Simulation summary

With DFT (r2SCAN), we obtain for a Ti$_{\mathrm{Zr}}$ center in Hf$_3$ZrO (R$\bar{3}$m) (1 in 7) a lattice constant a of 6.361 Å, a lattice constant c of 7.788 Å, a mean distance from the doped site to its 12 nearest neighbours of 3.141 Å and a change in volume per atom of -0.747 %.
With hybrid DFT (HSE06), we obtain for Pb4SnS4Se (Imm2) a lattice constant a of 4.225 Å, a lattice constant b of 5.991 Å, a lattice constant c of 21.16 Å, a density of 7.162 g/cm³, a mean distance to the nearest neighbour of 2.949 Å and a shortest distance between two atoms of 2.899 Å.
Calculations on a Ti$_{\mathrm{Ca}}$ center in Ca$_2$RhIn$_3$ (R$\bar{3}$m) (1 in 8) with DFT (r2SCAN) yield a lattice constant a of 5.892 Å, a lattice constant c of 13.65 Å, a mean distance from the doped site to its 16 nearest neighbours of 3.385 Å and a change in volume per atom of -2.055 %.
Calculations on Y$_6$NiIn$_2$ (P$\bar{6}$2m) with DFT (r2SCAN) yield a lattice constant a of 8.757 Å and a lattice constant c of 3.750 Å.
With DFT (r2SCAN), we obtain for a Co$_{\mathrm{Si}}$ center (next to 4 Hf and 4 Si) in hafnium disilicide (C2/c) (1 in 20) a lattice constant a of 3.664 Å, a lattice constant b of 14.44 Å, a lattice constant c of 3.641 Å, a mean distance from the doped site to its 8 nearest neighbours of 2.629 Å and a change in volume per atom of -0.850 %.
Calculations on an Au$_{\mathrm{Ag}}$ center in Mg$_2$NiAg (Fm$\bar{3}$m) (1 in 8) with DFT (r2SCAN) yield a lattice constant a of 6.327 Å, a mean distance from the doped site to its 8 nearest neighbours of 2.726 Å and a change in volume per atom of -0.230 %.
With DFT (r2SCAN), we obtain for SrLaTi$_2$O$_6$ (I$\bar{4}$2m) a lattice constant a of 5.518 Å and a lattice constant c of 7.907 Å.
Calculations on a S$_{\mathrm{B}}$ center (site 3 of 3) in ω-tungsten diboride (1 in 32) with DFT (r2SCAN) yield a lattice constant a of 3.026 Å, a lattice constant c of 14.02 Å, a mean distance from the doped site to its 3 nearest neighbours of 2.067 Å and a change in volume per atom of 1.394 %.
With DFT (r2SCAN), we obtain for Ag$_2$HgSnSTe$_3$ (Cm) a lattice constant a of 8.811 Å, a lattice constant b of 9.010 Å and a lattice constant c of 7.679 Å.
Calculations on a Si$_{\mathrm{C}}$ center (site 6 of 7) in Ta$_4$Nb$_2$VC$_7$ (R3m) (4.76% Si) with DFT (r2SCAN) yield a lattice constant a of 3.164 Å, a lattice constant c of 53.92 Å, a mean distance from the doped site to its 6 nearest neighbours of 2.441 Å and a change in volume per atom of 2.518 %.
With DFT (r2SCAN), we obtain for an Au$_{\mathrm{Ti}}$ center in titanium(II) sulfide (P6$_3$/mmc) (1 in 18) a lattice constant a of 3.321 Å, a lattice constant c of 6.360 Å, a mean distance from the doped site to its 6 nearest neighbours of 2.603 Å and a change in volume per atom of 2.422 %.
Calculations on Te substituting for Si (site 4 of 5) in SiC (P3m1) (1 in 20) with DFT (r2SCAN) yield a lattice constant a of 3.106 Å, a lattice constant c of 12.72 Å, a mean distance from the doped site to its 4 nearest neighbours of 2.132 Å and a change in volume per atom of 2.851 %.
Calculations on a Sb$_{\mathrm{Ir}}$ center in L12 NbIr$_3$ (1 in 24) with DFT (r2SCAN) yield a lattice constant a of 3.917 Å, a mean distance from the doped site to its 12 nearest neighbours of 2.831 Å and a change in volume per atom of 1.343 %.
Calculations on hcp aluminum with DFT (r2SCAN) yield a lattice constant a of 2.810 Å and a lattice constant c of 4.684 Å.
Calculations on a Co$_{\mathrm{Ga}}$ center in Zn$_3$GaO$_4$ (I$\bar{4}$2m) (1 in 4) with DFT (r2SCAN) yield a lattice constant a of 4.587 Å, a lattice constant c of 9.151 Å, a mean distance from the doped site to its 4 nearest neighbours of 1.985 Å and a change in volume per atom of -0.741 %.
Calculations on Sb substituting for Cd in K2BaCd2Te4 (P-1) (1 in 6) with DFT (r2SCAN) yield a lattice constant a of 4.816 Å, a lattice constant b of 8.710 Å, a lattice constant c of 9.307 Å, a mean distance from the doped site to its 4 nearest neighbours of 3.149 Å and a change in volume per atom of 0.390 %.